B2GP-PLYP-D3(BJ)//ωB97X-D3(BJ) gives the reaction SiCl3(NH2)(g) + e⁻ → SiCl3⁻(g) + NH2(g) (remark: not checked against measurements) a thermochemical threshold at 0 K of 1.77 eV.

ωB97M-V//ωB97X-D3(BJ) gives the gas-phase dissociative ionization e⁻ + GeMe3(OtBu) → GeMe3⁺ + OtBu + 2 e⁻ (remark: not checked against measurements) a thermochemical threshold at 0 K of 10.25 eV.

B2GP-PLYP-D3(BJ)//ωB97X-D3(BJ) gives the gas-phase ion-pair formation e⁻ + SiH(NEt2)2 → SiH(NEt2)⁻ + NEt2⁺ (rearranged) + e⁻ (remark: not checked against measurements) a thermochemical threshold at 0 K of 7.25 eV.

r²SCAN-D4//ωB97X-D3(BJ) gives the electron-impact fragmentation of TiF2Cl gas into the cation TiF2⁺ and the atomic anion Cl⁻ (remark: not checked against measurements) a thermochemical threshold at 0 K of 9.22 eV.

PBE0-D3(BJ)//ωB97X-D3(BJ) gives the dissociative attachment process e + AlHBr2 → H⁻ + AlBr2 in the gas phase (remark: not checked against measurements) a thermochemical threshold at 0 K of 2.69 eV.

B2GP-PLYP-D3(BJ)//ωB97X-D3(BJ) predicts that the gas-phase ion-pair formation e⁻ + Ru(allyl)I(CO) → Ru(allyl)(CO)⁺ + I⁻ + e⁻ (remark: not checked against measurements) has a thermochemical threshold at 0 K of 7.18 eV.

PBE0-D3(BJ)//ωB97X-D3(BJ) gives the gas-phase dissociative ionization e⁻ + C4F10 → C2F5⁺ + C2F5 + 2 e⁻ (parent molecule: decafluorobutane) a thermochemical threshold at 0 K of 12.72 eV.

ωB97M-V//ωB97X-D3(BJ) gives the gas-phase dissociative ionization e⁻ + Si(allyl)Cl3 → Si(allyl)Cl2 + Cl⁺ + 2 e⁻ (remark: not checked against measurements) a thermochemical threshold at 0 K of 17.85 eV.

B2GP-PLYP-D3(BJ)//ωB97X-D3(BJ) gives the gas-phase dissociative electron attachment e⁻ + TiClBr2 → TiClBr⁻ + Br (remark: not checked against measurements; a ground state's spin is unsure) a thermochemical threshold at 0 K of 2.55 eV.

r²SCAN-D4//ωB97X-D3(BJ) gives the gas-phase dissociative electron attachment e⁻ + Ir(hfac)(C2H4)2 → Ir(C2H4)2⁻ + hfac (hfac: hexafluoroacetylacetonato) (remark: not checked against measurements) a thermochemical threshold at 0 K of 3.32 eV.

PBE0-D3(BJ)//ωB97X-D3(BJ) gives the gas-phase ion-pair formation e⁻ + GaMe(NMe2) → GaMe⁺ + NMe2⁻ + e⁻ (remark: not checked against measurements) a thermochemical threshold at 0 K of 8.86 eV.

CCSD(T)//ωB97X-D3(BJ) gives the dissociative attachment process e + CClI2 → Cl⁻ + CI2 in the gas phase (remark: not checked against measurements) a thermochemical threshold at 0 K of -0.55 eV.